* In-Y co-doped wurtzite AlN with 12.5% In and 12.5% Y on the cation sites, zero stress, single Al36In6Y6N48 SQS, monodomain state: r²SCAN+rVV10 (remark: this method missed its lab check) piezoelectric constant d33 8.9 pm/V, piezoelectric constant d31 -3.9 pm/V, piezoelectric constant d15 -4.5 pm/V, piezoelectric constant d33,f of a clamped film (along c) 5.84 pm/V
* B-doped wurtzite Al0.67Sc0.33N with B on 12.5% of cation sites, zero stress, single Al26Sc16B6N48 SQS, monodomain state: HSE06 (remark: the same calculation in r2SCAN+rVV10 missed its lab check) piezoelectric constant d33 24.4 pm/V, piezoelectric constant d31 -8.4 pm/V, piezoelectric constant d15 -2.4 pm/V, piezoelectric constant d33,f of a clamped film (along c) 12.89 pm/V
* Hf0.5Zr0.5O2 in the polar orthorhombic Pca2_1 structure with Gd replacing 3.12% and Sc replacing 3.12% of the cations, charge-balanced by vacancies on 1.56% of the O sites, unstressed, one Hf15Zr15GdScO63 special quasi-random structure, single-domain, long axis labelled 1, positive 3 along the polarization relative to the fluorite parent phase: PBEsol (remark: not checked against measurements) piezoelectric constant d33 -2.2 pm/V, piezoelectric constant d31 -1.4 pm/V, piezoelectric constant d32 -3.0 pm/V, piezoelectric constant d15 -2.0 pm/V, piezoelectric constant d24 8.5 pm/V, piezoelectric constant d33,f of a clamped film (along c) -3.64 pm/V
* Mg-doped wurtzite GaN with 18.8% cation substitution and compensating N vacancies on 6.25% of N sites, zero stress, single Ga39Mg9N45 SQS, monodomain state: r²SCAN+rVV10 (remark: this method missed its lab check) piezoelectric constant d33 4.4 pm/V, piezoelectric constant d31 -2.1 pm/V, piezoelectric constant d15 -4.4 pm/V, piezoelectric constant d33,f of a clamped film (along c) 3.19 pm/V
* polar orthorhombic (Pca21) ZrO2 with Ta on 12.5% of the cation sites and N on 6.25% of the anion sites, unstressed, one Zr28Ta4O60N4 special quasi-random structure, single-domain, long axis labelled 1, positive 3 along the polarization relative to the fluorite parent phase: PBEsol (remark: not checked against measurements) piezoelectric constant d33 -1.5 pm/V, piezoelectric constant d31 -3.2 pm/V, piezoelectric constant d32 -2.9 pm/V, piezoelectric constant d15 -4.2 pm/V, piezoelectric constant d24 10.3 pm/V, piezoelectric constant d33,f of a clamped film (along c) -3.52 pm/V
* polar orthorhombic (Pca21) HfO2 with La on 3.12% of the cation sites and Nb on 3.12% of the cation sites, stress-free, one quasi-random Hf30LaNbO64 cell, single domain, axis 1 the long one and 3 along the polarization as counted from fluorite: HSE06 (remark: not checked against measurements) piezoelectric constant d33 -1.8 pm/V, piezoelectric constant d31 -5.5 pm/V, piezoelectric constant d32 -1.3 pm/V, piezoelectric constant d15 -4.1 pm/V, piezoelectric constant d24 6.1 pm/V, piezoelectric constant d33,f of a clamped film (along c) -3.55 pm/V
* Sr-Ge co-doped wurtzite GaN with 16.7% Sr and 16.7% Ge on the cation sites, zero stress, single Ga32Sr8Ge8N48 SQS, monodomain state: r²SCAN+rVV10 (remark: this method missed its lab check; linear only in small strains; functionals disagree widely) piezoelectric constant d33 -3.0 pm/V, piezoelectric constant d33,f of a clamped film (along c) -3.69 pm/V
* Zn-Ti co-doped wurtzite Al0.67Sc0.33N with 2.08% Zn and 2.08% Ti on the cation sites, zero stress, single Al30Sc16TiZnN48 SQS, monodomain state: r²SCAN+rVV10 (remark: this method missed its lab check) piezoelectric constant d33 25.3 pm/V, piezoelectric constant d31 -8.9 pm/V, piezoelectric constant d15 -2.3 pm/V, piezoelectric constant d33,f of a clamped film (along c) 13.29 pm/V
* wurtzite Zn0.67Mg0.33O doped with Hf (2.08% of cation sites), charge-compensated by cation vacancies (2.08% of cation sites), zero stress, single Zn30Mg16HfO48 SQS, monodomain state: PBEsol (remark: the same calculation in r2SCAN+rVV10 missed its lab check) piezoelectric constant d33 27.5 pm/V, piezoelectric constant d31 -10.9 pm/V, piezoelectric constant d15 -9.9 pm/V, piezoelectric constant d33,f of a clamped film (along c) 12.35 pm/V
* polar orthorhombic (Pca21) Hf0.5Zr0.5O2 with Al on 12.5% of the cation sites and compensating vacancies on 3.12% of the O sites, stress-free, one quasi-random Hf14Zr14Al4O62 cell, single domain, axis 1 the long one and 3 along the polarization as counted from fluorite: r²SCAN+rVV10 (remark: not checked against measurements; the polar phase is strongly distorted; a more distorted form of the stress-free polar phase is lower; uncertain, as one strain is very soft; linear only in small strains) piezoelectric constant d33 -8.7 pm/V, piezoelectric constant d31 -0.5 pm/V, piezoelectric constant d32 -0.7 pm/V, piezoelectric constant d15 -2.9 pm/V, piezoelectric constant d24 9.1 pm/V
* polar Pca2₁ phase of ZrO2 with 12.5 cat.% Gd and 12.5 cat.% Ta, unstressed, one Zr24Gd4Ta4O64 special quasi-random structure, single-domain, long axis labelled 1, positive 3 along the polarization relative to the fluorite parent phase: r2SCAN (remark: not checked against measurements; uncertain, as one strain is very soft) piezoelectric constant d33 -3.8 pm/V, piezoelectric constant d31 -10.2 pm/V, piezoelectric constant d32 -2.6 pm/V, piezoelectric constant d15 -7.0 pm/V, piezoelectric constant d24 9.8 pm/V
* Zn-Ti co-doped wurtzite GaN with 16.7% Zn and 16.7% Ti on the cation sites, zero stress, single Ga32Zn8Ti8N48 SQS, monodomain state: r2SCAN (remark: the same calculation in r2SCAN+rVV10 missed its lab check) piezoelectric constant d33 4.1 pm/V, piezoelectric constant d31 -1.9 pm/V, piezoelectric constant d15 -2.4 pm/V, piezoelectric constant d33,f of a clamped film (along c) 2.80 pm/V